Calculated properties

Mo2O3 [R-3c], temperature: 300 by Boltzmann equation in PET-MAD, on a structure that the potential relaxed and DFT didn't (remark: without scattering by electrons) => lattice thermal conductivity along b at 300 K by the Boltzmann equation in a learned potential 24.26 W/(m K), lattice thermal conductivity along c at 300 K by the Boltzmann equation in a learned potential 25.58 W/(m K)